Computed values

Calculations on As4Se3SBr4 (Cm) with PET-OMat-S+D3(BJ) (machine-learned potential) yield a shear modulus (VRH average) of 8.70 GPa, a Young's modulus (Voigt–Reuss–Hill average) of 23.09 GPa, a highest zone-center phonon frequency of the computed cell of 304.1 cm⁻¹, a mixing energy relative to AsSBr and AsSeBr in the P21/m structure of 1.472 meV/atom and a polycrystalline Poisson's ratio ν (Hill average) of 0.327.
With DFT-PBEsol, we obtain for CrTaC2 (P4/mmm) a cell length a of 3.052 Å, a lattice constant c of 4.291 Å, a ρ of 10.68 g/cm³, an avg. NN distance r_NN of 2.145 Å and a minimum interatomic distance of 2.145 Å.
Calculations on a substitutional Pd impurity at the Au site (Pd_{Au}) in Au2Cu13 (P-1) (1 in every 4 substituted) with DFT-r2SCAN yield a substitutional energy of -0.3 eV.
Calculations on the (110) CoFe surface (Pm-3m) (thickness t = 5.9 Å) with DFT-PBEsol yield an avg. NN distance r_NN of 2.387 Å, a distance between the top and bottom atomic planes of the slab of 3.990 Å and a minimum interatomic distance of 2.351 Å.
With PET-OMAD-S+D3(BJ) (machine-learned potential), we obtain for the (100) HfO2 surface (Pmn21) (thickness t = 5.1 Å) a surface energy per unit area of 2.4 J/m2.
Calculations on the (010) surface of Sr3SSe2 (Immm) (12.3 Å film) with WC yield a surface energy per unit area of 0.5 J/m2.
With DFT-HSE06, we obtain for the (100) Na2PtSe2 surface (Cmc21) (thickness t = 7.4 Å) a theoretical direct gap E_g,dir of 1.535 eV.
With SevenNet-0 (machine-learned potential), we obtain for Ba2GaAsP (Pmmn) (remark: without LO-TO splitting) a maximum zone-center phonon frequency (no LO-TO splitting) of 211 cm⁻¹.
With EV93, we obtain for the neutral Ba vacancy (V_{Ba}) (next to 4 Cu and 12 Ga) in Ba2CuGa7 (P4mm) (30-atom supercell) an electronic DOS in a window of about ±0.4 eV centered on the Fermi energy of 0.395 states/eV per atom.
With HSE12s, we obtain for a substitutional Zn impurity at the Ni site (Zn_{Ni}) in CoNi2Sn4 (R-3m) (1 in every 8 substituted) an electronic DOS in a window of about ±0.4 eV centered on the Fermi energy of 0.376 states/eV per atom.
With r²SCAN+D3(BJ), we obtain for the (11-20) MgYAu2Zn2 surface (P-3m1) (thickness t = 4.4 Å) an electronic DOS in a window of about ±0.2 eV centered on the Fermi energy of 0.667 states/eV per atom.
Calculations on HfTi3V2Ta4C10 (Pm) with DFT-HSE06 yield a theoretical band-gap energy of 0.0 eV.
Calculations on the (10-11) Zr2N2Se surface (P63/mmc) (thickness t = 9.2 Å) with DFT-PBEsol yield a surface energy per unit area of 1.8 J/m2.
With PET-OMAD-S (machine-learned potential), we obtain for a substitutional Y impurity at the Zr site (Y_{Zr}) in C15 ZrCo2 (1 in every 8 substituted) a substitutional energy of 0.7 eV.
Calculations on a substitutional Cd impurity at the Al site (Cd_{Al}) in AlSnO3 (P-31m) (1 in every 6 substituted) with PET-OMat-S+D3(BJ) (machine-learned potential) yield a substitutional energy of 7.5 eV.
With rVV10, we obtain for Se substituting for As in Bi4As2S3 (P-3m1) (1 in 8) a substitutional energy of -0.6 eV.